crystal; space group; case; theory; remark; result; observed
Rb2K2ZnBi2; R-3m, No. 166; -; GGA-PBEsol; -; "VRH shear modulus G 5.54 GPa; Young's modulus (Voigt–Reuss–Hill average) 14.37 GPa; elastic modulus C11 21.46 GPa; elastic modulus C12 7.36 GPa; elastic modulus C13 4.68 GPa"; -
NiTaMo4; Cmmm; -; EAM (force field); -; "VRH shear modulus G 97.13 GPa; Young's modulus (Voigt–Reuss–Hill average) 252.8 GPa; ν (Hill average) 0.301; polycrystalline longitudinal sound velocity 5.522 km s⁻¹; polycrystalline shear wave velocity 2.945 km s⁻¹; Debye characteristic temperature from elastic data 393.6 K"; -
ordered Ta0.75Nb0.25Ru; I4/mmm, No. 139; -; PET-MAD-S 1.6 (machine-learned potential); -; "VRH shear modulus G 50.08 GPa; Young's modulus (Voigt–Reuss–Hill average) 138.7 GPa; elastic modulus C11 261.0 GPa; elastic modulus C12 176.4 GPa; elastic modulus C13 169.7 GPa; elastic modulus C33 247.7 GPa"; -
Zr4RhGa; P4/mcc, No. 124; -; PET-OMat-S (machine-learned potential); -; "VRH shear modulus G 27.57 GPa; Young's modulus (Voigt–Reuss–Hill average) 76.17 GPa; elastic modulus C11 154.5 GPa; elastic modulus C12 89.61 GPa; elastic modulus C13 82.29 GPa; elastic modulus C33 145.0 GPa"; -
SiP2O7; P63/m; -; GGA-PBEsol; -; "VRH shear modulus G 68.80 GPa; Young's modulus (Voigt–Reuss–Hill average) 162.6 GPa; elastic modulus C11 165.5 GPa; elastic modulus C12 -7.89 GPa; elastic modulus C13 48.30 GPa"; -
Zr3TaAu8; Immm; -; SevenNet-0 (machine-learned potential); -; "VRH shear modulus G 22.77 GPa; Young's modulus (Voigt–Reuss–Hill average) 65.23 GPa; ν (Hill average) 0.432; polycrystalline longitudinal sound velocity 3.573 km s⁻¹; polycrystalline shear wave velocity 1.235 km s⁻¹; Debye characteristic temperature from elastic data 157.2 K"; -
RhCu7; P-6m2, No. 187; -; GFN1-xTB (tight binding); -; "VRH shear modulus G 14.98 GPa; Young's modulus (Voigt–Reuss–Hill average) 42.35 GPa; elastic modulus C11 129.0 GPa; elastic modulus C12 89.68 GPa; elastic modulus C13 45.61 GPa; elastic modulus C33 122.8 GPa"; -
Mg2YIn3; Cmmm; -; MACE-MPA-0 (machine-learned potential); -; "VRH shear modulus G 26.91 GPa; Young's modulus (Voigt–Reuss–Hill average) 68.26 GPa; ν (Hill average) 0.268; polycrystalline longitudinal sound velocity 3.917 km s⁻¹; polycrystalline shear wave velocity 2.204 km s⁻¹; Debye characteristic temperature from elastic data 252.8 K"; -
InAl5PSb5; P3m1, No. 156; -; r²SCAN; -; "VRH shear modulus G 31.08 GPa; Young's modulus (Voigt–Reuss–Hill average) 78.85 GPa; elastic modulus C11 101.2 GPa; elastic modulus C12 36.56 GPa; elastic modulus C13 29.91 GPa"; -
Na2LaScTe4; P2/m, No. 10; on the lattice of Na2YScTe4; GGA-PBEsol; -; "VRH shear modulus G 20.39 GPa; Young's modulus (Voigt–Reuss–Hill average) 52.24 GPa; ν (Hill average) 0.281; polycrystalline longitudinal sound velocity 3.581 km s⁻¹; polycrystalline shear wave velocity 1.976 km s⁻¹"; -
D022 ZrAl3; -; -; SevenNet-0 (machine-learned potential); -; "VRH shear modulus G 37.40 GPa; Young's modulus (Voigt–Reuss–Hill average) 100.9 GPa; elastic modulus C11 158.4 GPa; elastic modulus C12 131.2 GPa; elastic modulus C13 70.38 GPa; elastic modulus C33 151.9 GPa"; ZrAl3 (phase not stated): Young's modulus = 196 GPa (phase of the measured sample not explicitly stated)
Sb2InSe4Cl; C2/m, No. 12; -; PET-OMat-S (machine-learned potential); doubtful: it relaxed to a cell whose proportions differ from the given one's by over 8%; "VRH shear modulus G 11.77 GPa; Young's modulus (Voigt–Reuss–Hill average) 30.35 GPa; ν (Hill average) 0.289; polycrystalline longitudinal sound velocity 2.762 km s⁻¹; polycrystalline shear wave velocity 1.504 km s⁻¹; Debye characteristic temperature from elastic data 163.9 K"; -